At the r2SCAN+rVV10 level, a single Co adatom on 1.5% biaxially tensile-strained Cu(100) shows an exchange-reaction energy with a surface atom of -0.211 eV.